First-principles data

Pt₂Al₃ (0001) surface (P-3m1), slab thickness = 5.2 Å
functional: PBEsol
density of states within about 0.2 eV of the Fermi level: 0.318 states/eV per atom

HfPtSi2 (Pmc21), (010) surface, 6.8 Å film
functional: LDA
density of states within about 0.2 eV of the Fermi level: 0.711 states/eV per atom

CaMg, (11-20) film, about 7 Å thick ({110} on the underlying cubic axes), with Sr for the outermost Ca
functional: LDA
density of states within about 0.2 eV of the Fermi level: 1.034 states/eV per atom

Mn₂ZnAl (P4/mmm)
functional: LDA
density of states within about 0.2 eV of the Fermi level: 0.698 states/eV per atom
mean Fermi velocity: 3.638 10⁵ m/s
spin polarisation near the Fermi level: -53.00 %
largest spin moment on one atom: 2.764 μB

rock-salt ZrN (Fm-3m)
functional: LDA
density of states within about 0.2 eV of the Fermi level: 0.338 states/eV per atom
mean Fermi velocity: 10.11 10⁵ m/s

PdNiSi₄ (11-20) surface (R-3m), slab thickness = 5.9 Å
functional: PBEsol
remark: doubtful
density of states within about 0.2 eV of the Fermi level: 0.473 states/eV per atom

rutile-type IrO₂ (110) surface, slab thickness = 9.5 Å
functional: PBE
density of states within about 0.2 eV of the Fermi level: 0.694 states/eV per atom

Ti₄NbRu₅ (P4/m)
functional: LDA
remark: doubtful
density of states within about 0.2 eV of the Fermi level: 0.360 states/eV per atom

CoNi (R-3m), (11-20) surface, 6.1 Å film
functional: LDA
density of states within about 0.2 eV of the Fermi level: 1.430 states/eV per atom
largest spin moment on one atom: 1.836 μB

CaMoS₂Cl (100) surface (I-4m2), slab thickness = 5.7 Å
functional: PBE
density of states within about 0.2 eV of the Fermi level: 0.444 states/eV per atom

ZrTi₂N₃ (Immm)
functional: LDA
density of states within about 0.2 eV of the Fermi level: 0.422 states/eV per atom

PtTe (R-3m), sheet, 3 layers
functional: LDA
density of states within about 0.2 eV of the Fermi level: 0.487 states/eV per atom

GeSb₂Te₄ (R-3m)
functional: PBE
remark: doubtful
density of states within about 0.2 eV of the Fermi level: 0.351 states/eV per atom

TaWN₂ (100) surface (Imm2), slab thickness = 8.8 Å
functional: PBE
density of states within about 0.2 eV of the Fermi level: 0.363 states/eV per atom

Heusler TiRu2Al (Fm-3m), (110) surface, 12.8 Å film
functional: r²SCAN+SOC
density of states within about 0.2 eV of the Fermi level: 0.668 states/eV per atom

TiW₃Al₂C₂ (11-20) surface (P3m1), slab thickness = 6.0 Å
functional: PBEsol
density of states within about 0.2 eV of the Fermi level: 0.665 states/eV per atom